Computed values

The dilute limit of Ga doping in tantalum molybdenum carbide Ta₂Mo₂C₃ [C2/m] was studied in r²SCAN, where its solution energy of Ga relative to its pure element equals 2.27 eV, its solution enthalpy ΔH_sol of Ga at the solid solubility limit equals 2.78 eV and its change in supercell volume due to one Ga atom equals -0.8 Å^3.